{"compound": "BaNi3P2", "space_group": "C2/m, #12", "system": "(100) surface, 6.6 Å film", "method": "r2SCAN+rVV10", "electronic density of states near the Fermi level (within about 0.2 eV) [states/eV per atom]": 0.599}
{"compound": "MnNi5", "system": "(10-10)-oriented slab, about 7 Å thick ({11-20} on the underlying hexagonal axes)", "method": "BLYP", "electronic density of states near the Fermi level (within about 0.2 eV) [states/eV per atom]": 1.569, "DOS spin polarization near E_F [%]": -49.26, "largest local spin magnetic moment μ_spin [μB]": 3.078}
{"compound": "CaBi", "space_group": "P6_3/mmc, #194", "system": "(10-10) surface, 12.6 Å film", "method": "r2SCAN+SOC", "remark": "doubtful", "electronic density of states near the Fermi level (within about 0.2 eV) [states/eV per atom]": 0.311}
{"compound": "Ti6Bi2N", "space_group": "P-3m1", "system": "(0001) surface, 4.8 Å film", "method": "HSE06", "electronic density of states near the Fermi level (within about 0.2 eV) [states/eV per atom]": 0.763}
{"compound": "Sc3Rh2Al", "space_group": "P4/mmm", "system": "(110) surface, 9.1 Å film", "method": "r2SCAN", "remark": "doubtful", "electronic density of states near the Fermi level (within about 0.2 eV) [states/eV per atom]": 0.659}
{"compound": "HfRh3Ge2", "space_group": "P6_3/mmc, #194", "system": "(10-10) surface, 11.0 Å film", "method": "mTASK", "electronic density of states near the Fermi level (within about 0.2 eV) [states/eV per atom]": 0.324}
{"compound": "NbCo2Te3", "space_group": "P21/m", "system": "sheet, 1 layer", "method": "HSE06", "electronic density of states near the Fermi level (within about 0.2 eV) [states/eV per atom]": 0.109, "largest local spin magnetic moment μ_spin [μB]": 1.964}
{"compound": "Ru2Co5", "system": "(0001) film, about 14 Å thick ({111} on the underlying cubic axes), with Ir for the outermost Ru", "method": "PBEsol", "electronic density of states near the Fermi level (within about 0.2 eV) [states/eV per atom]": 1.278, "DOS spin polarization near E_F [%]": -41.54, "largest local spin magnetic moment μ_spin [μB]": 1.791}
{"compound": "Sr2NiGe2", "space_group": "C2/m, #12", "system": "(010) surface, 6.4 Å film", "method": "SG4", "electronic density of states near the Fermi level (within about 0.2 eV) [states/eV per atom]": 0.820}
{"compound": "ScHf2Zn9", "system": "(100)-oriented slab, about 8 Å thick (on the ordered crystal's own axes), with Hg for the outermost Zn", "method": "vdW-DF3-opt1", "electronic density of states near the Fermi level (within about 0.2 eV) [states/eV per atom]": 0.730}
{"compound": "Nb2Co3Sn", "system": "(10-10) film, about 9 Å thick (on the ordered crystal's own axes), with Pt for the outermost Co", "method": "HSE06", "electronic density of states near the Fermi level (within about 0.2 eV) [states/eV per atom]": 0.616}
{"compound": "RuRh", "space_group": "P-3m1, #164", "method": "HSE06", "electronic density of states near the Fermi level (within about 0.2 eV) [states/eV per atom]": 0.804, "Fermi-surface average of v_F [10⁵ m/s]": 5.767}
{"compound": "Zr4AuAs", "space_group": "P4/mcc, #124", "system": "(101) surface, 8.4 Å film", "method": "PBEsol", "electronic density of states near the Fermi level (within about 0.2 eV) [states/eV per atom]": 1.051}
{"compound": "La3Ag2Zn", "space_group": "P4/mmm, #123", "system": "(110) surface, 10.6 Å film", "method": "r2SCAN+SOC", "electronic density of states near the Fermi level (within about 0.2 eV) [states/eV per atom]": 0.980}
{"compound": "VPt2S4Te2", "space_group": "C2/m", "method": "rVV10", "remark": "doubtful", "electronic density of states near the Fermi level (within about 0.2 eV) [states/eV per atom]": 0.441, "DOS spin polarization near E_F [%]": 76.01}
{"compound": "Sr6RhSb2", "system": "(10-10)-oriented slab, about 8 Å thick (on the ordered crystal's own axes), with Na for the outermost Sr", "method": "HSE06", "electronic density of states near the Fermi level (within about 0.2 eV) [states/eV per atom]": 0.275}